First-principles data

## Sr₂CaSnTe₂Se₂ (P2/m, #10), +3.6% shear strain between [001] and [010]
HSE12 results
computed electronic band gap: 2.47 eV

## CsK₂AgO₂ (I4/mmm, #139)
HSE12s results
computed electronic band gap: 2.87 eV